Calculated properties

1. h-BN in P63/mmc, no. 194, nitrogen-hydrogen pair (N_B–H_i), at the measured lattice, charge 0, spin 1/2, about Cs symmetry, nucleus: B with 3 N at 1.45 to 1.48 Å, 2.51 Å from the atom with the most spin, mean of 2 alike: r²SCAN on HSE06 geometries nuclear quadrupole coupling constant of ¹¹B 3.44 MHz, integrated spin magnetization in the atom's Voronoi volume 0.037 electrons
2. zircon-type HfSiO4, boron-nitrogen pair (B_Si–N_O), charge -1, spin 1/2, about Cs symmetry, nucleus: B with 3 O at 1.50 to 1.51 Å and 1 N at 1.55 Å, part of the defect, 1.55 Å from the atom with the most spin: HSE06 hybrid DFT nuclear quadrupole coupling constant of ¹¹B -0.60 MHz, quadrupolar asymmetry parameter ηQ 0.36, integrated spin magnetization in the atom's Voronoi volume 0.000 electrons, l = 0 projected spin population in the atom's PAW sphere -0.005 electrons, local p-channel spin population (PAW-sphere projection) -0.013 electrons
3. α-quartz SiO2 in P3221, no. 154, boron-sulfur pair (B_Si–S_O), charge +2, spin 1/2, about C1 symmetry, nucleus: B with 3 O at 1.32 to 1.52 Å, part of the defect, 3.53 Å from the atom with the most spin: r²SCAN on HSE06 geometries nuclear quadrupole coupling constant of ¹¹B 3.09 MHz, integrated spin magnetization in the atom's Voronoi volume 0.000 electrons
4. 4H-SiC, boron-phosphorus pair (B_C–P_Si), 4H polytype, charge +1, spin 1/2, on the quasi-cubic site of C and the quasi-cubic site of Si, about C1 symmetry, nucleus: B with 1 P at 1.87 Å and 3 Si at 1.95 to 2.02 Å, part of the defect and with the most spin: r²SCAN on HSE06 geometries nuclear quadrupole coupling constant of ¹¹B 1.23 MHz, integrated spin magnetization in the atom's Voronoi volume 0.268 electrons
5. MgO, boron-sodium pair (B_Mg–Na_Mg), charge +1, spin 1/2, about C1 symmetry, nucleus: B with 3 O at 1.38 to 1.41 Å and 3 Mg at 2.41 to 2.45 Å, part of the defect, 2.96 Å from the atom with the most spin: HSE06 hybrid DFT nuclear quadrupole coupling constant of ¹¹B 3.51 MHz, quadrupolar asymmetry parameter ηQ 0.07, integrated spin magnetization in the atom's Voronoi volume -0.001 electrons